At the r²SCAN+rVV10 level, La2YSb3 (Immm) shows a plasma frequency of 1.36 eV, a rms Fermi velocity of 5.02 ×10⁵ m/s, a resistivity times mean free path of 136 ×10⁻¹⁶ Ω m², a lowest plasma frequency of 1.35 eV, a highest plasma frequency of 1.38 eV and a resistivity times mean free path along best axis of 133 ×10⁻¹⁶ Ω m².

According to r2SCAN, La₂FeZnN (P4/mmm) has an electrons per atom (filled shells, La 5d) of 2.3, a band centre from the Fermi level (filled shells, La 5d) of -2.00 eV, an electrons per atom (filled shells, La 4f) of 0.2, a band centre from the Fermi level (filled shells, La 4f) of -1.71 eV, an electrons per atom (filled shells, Fe 3d) of 6.5 and a band centre from the Fermi level (filled shells, Fe 3d) of -2.78 eV.